formula & symmetry & system & theory & (0001) out-of-plane strain [%] \\
\hline
Pd$_{5}$Ca & #191 & +0.8% equibiaxial strain in (0001) & PBEsol & -0.580 \\